First-principles data

| crystal | space group | functional | spin Hall conductivity σSH from the HSE06 hybrid functional [ħ/e S/cm] | SHC for spin along the spin-current direction (HSE06) [ħ/e S/cm] |
|---|---|---|---|---|
| KHgSb | P63/mmc | HSE06, intrinsic part, bands filled at 300 K | 268 | 372 |